Simulation summary

cubic Laves phase Os₂Th was studied in mBEEF, where its density of states within about 0.4 eV of the Fermi level equals 0.895 states/eV per atom.
the calcium silver fluoride CaAgF₃ in R3c was studied in DD-RSH-CAM, where its calculated widest gap near the Fermi level equals 7.796 eV and its calculated gap between filled and empty levels equals 7.796 eV.